Computed values

Within DFT (PBEsol), the band of the O-H stretch of weakly hydrogen-bonded OH bonded to Si (the lower in wavenumber of 2 such; 2 modes per cell) at the reacting site after the step Zn-O-H* + HfCl4 → Zn-O-HfCl3* + HCl (earlier: ZnMe2 binds at O-H and loses Me as CH4, then H2O replaces the grafted group's Me with OH, releasing CH4) on α-cristobalite SiO2(101) with a single-silanol density of 4.9 nm⁻² (1.6 nm² cell) (remark: the product may have lower forms) is found to have an average length of the bonds undergoing the stretching vibration of 0.983 angstrom.